| compound | case | method | remark | ⁷¹Ga quadrupole coupling constant (C_Q) [MHz] |
|---|---|---|---|---|
| amorphous GaZnO_x (Ga/Zn = 5/1) | Ga atom (bonded to 5 O; 2.53 Å from the defect) at interstitial H (charge +1; as a hydroxyl; nearest metals Ga at 2.4 Å, Ga at 2.5 Å, Ga at 2.9 Å, Ga at 3.0 Å and Ga at 3.0 Å) | HSE06 on r²SCAN geometries | such values missed their lab check; a learned potential made the glass | -13.0 |